DFT results

Compound  Symmetry  Theory  Result
intermetallic Zr2Al  Cmcm  r2SCAN meta-GGA  resistivity × MFP, worst axis 20.3 ×10⁻¹⁶ Ω m²
cesium sodium manganese iodide Cs3NaMn2I9  P-3m1  r2SCAN+U+rVV10  resistivity × MFP, worst axis 273 ×10⁻¹⁶ Ω m²; transport spin polarization 92 %
Sc5CuAu4  P4/mmm  r2SCAN meta-GGA  resistivity × MFP, worst axis 16.0 ×10⁻¹⁶ Ω m²
Cr2TiSe6  C2/m  r2SCAN+rVV10  resistivity × MFP, worst axis 64.5 ×10⁻¹⁶ Ω m²; transport spin polarization -19 %
intermetallic La3In  P63/mmc  r2SCAN meta-GGA  resistivity × MFP, worst axis 33.0 ×10⁻¹⁶ Ω m²; transport spin polarization -19 %
TbRu2Si2  I4/mmm  r2SCAN meta-GGA  resistivity × MFP, worst axis 16.4 ×10⁻¹⁶ Ω m²
intermetallic MgZnGa5  P4/mmm  r2SCAN meta-GGA  resistivity × MFP, worst axis 8.17 ×10⁻¹⁶ Ω m²
intermetallic Hf3NbPd2  P4/mmm  r2SCAN meta-GGA  resistivity × MFP, worst axis 14.1 ×10⁻¹⁶ Ω m²
calcium iron cobalt boride Ca2FeCoB2  P-4m2  r2SCAN+rVV10  resistivity × MFP, worst axis 48.7 ×10⁻¹⁶ Ω m²
lanthanum yttrium cobalt germanide LaYCo2Ge4  Amm2  r2SCAN meta-GGA  resistivity × MFP, worst axis 56.0 ×10⁻¹⁶ Ω m²
intermetallic Y5Ni2Au2  Cmce  r2SCAN meta-GGA  resistivity × MFP, worst axis 43.6 ×10⁻¹⁶ Ω m²
NdCr2Si2  I4/mmm  r2SCAN meta-GGA  resistivity × MFP, worst axis 26.7 ×10⁻¹⁶ Ω m²
La3Ga2  C2/c  r2SCAN meta-GGA  resistivity × MFP, worst axis 60.0 ×10⁻¹⁶ Ω m²; transport spin polarization 3 %
hafnium copper boride Hf2CuB2  Cmmm  r2SCAN meta-GGA  resistivity × MFP, worst axis 16.5 ×10⁻¹⁶ Ω m²
intermetallic LaMg8Pd4  I4/mmm  r2SCAN meta-GGA  resistivity × MFP, worst axis 22.7 ×10⁻¹⁶ Ω m²
HfZrPt  P4/mmm  r2SCAN meta-GGA  resistivity × MFP, worst axis 16.0 ×10⁻¹⁶ Ω m²
LaMo2B6  Immm  r2SCAN meta-GGA  resistivity × MFP, worst axis 16.9 ×10⁻¹⁶ Ω m²
intermetallic YMg2Al5  I4/mmm  r2SCAN meta-GGA  resistivity × MFP, worst axis 14.4 ×10⁻¹⁶ Ω m²
intermetallic Ca5AgZn4  P4/mmm  r2SCAN meta-GGA  resistivity × MFP, worst axis 13.1 ×10⁻¹⁶ Ω m²
Y2Pd3Pt3  Pmmm  r2SCAN meta-GGA  resistivity × MFP, worst axis 15.1 ×10⁻¹⁶ Ω m²
yttrium scandium cobalt germanide YScCo2Ge2  P-3m1  r2SCAN meta-GGA  resistivity × MFP, worst axis 29.3 ×10⁻¹⁶ Ω m²; transport spin polarization 32 %
iridium vanadium telluride IrVTe4  Cm  r2SCAN+rVV10  resistivity × MFP, worst axis 99.7 ×10⁻¹⁶ Ω m²
intermetallic TaNb4V  P-3m1  r2SCAN meta-GGA  resistivity × MFP, worst axis 9.88 ×10⁻¹⁶ Ω m²; transport spin polarization 7 %
barium palladium germanide Ba2Pd5Ge4  Fmmm  r2SCAN meta-GGA  resistivity × MFP, worst axis 22.8 ×10⁻¹⁶ Ω m²